Within ωB97M-V//ωB97X-D3(BJ), the gas-phase ion-pair formation e⁻ + LaCp2(SH) → LaCp2⁺ + SH⁻ + e⁻ (remark: not checked against measurements) is found to have a 0 K thermochemical limit for the reaction of 6.40 eV.

Within r²SCAN-D4//ωB97X-D3(BJ), the gas-phase dissociative electron attachment e⁻ + SiCpF3 → SiCpF2⁻ + F (remark: not checked against measurements) is found to have a 0 K thermochemical limit for the reaction of 4.75 eV.

Within CCSD(T)//ωB97X-D3(BJ), the gas-phase dissociative ionization e⁻ + SiPhF3 → SiF3⁺ + Ph + 2 e⁻ (remark: not checked against measurements) is found to have a 0 K thermochemical limit for the reaction of 13.82 eV.

the gas-phase ion-pair formation e⁻ + S(OH)(OtBu) → S(OH)⁻ + OtBu⁺ (rearranged) + e⁻ was studied in CCSD(T)//ωB97X-D3(BJ) (remark: not checked against measurements), where its 0 K thermochemical limit for the reaction equals 7.19 eV.

Within r²SCAN-D4//ωB97X-D3(BJ), the gas-phase dissociative ionization e⁻ + Me2S → SMe⁺ (rearranged) + CH3 + 2 e⁻ (parent molecule: dimethyl sulfide) (remark: not checked against measurements) is found to have a 0 K thermochemical limit for the reaction of 10.83 eV.

Within PBE0-D3(BJ)//ωB97X-D3(BJ), the process e⁻ + SbCl2(NiPr2) → SbCl2 + NiPr2⁻ (dissociative attachment, gas phase) (remark: not checked against measurements) is found to have a 0 K thermochemical limit for the reaction of 1.67 eV.